Simulation summary

We ran r2SCAN+U+rVV10 on V2HgCl4 in No. 12 and found that its EFG tensor eigenvalue Vzz for V is -0.182 ×10²¹ V/m², its (Vxx − Vyy)/Vzz at the V site is 0.73, its V quadrupolar coupling constant CQ (absolute value) is 0.229 MHz and its highest ν_NQR(V) is 0.046 MHz.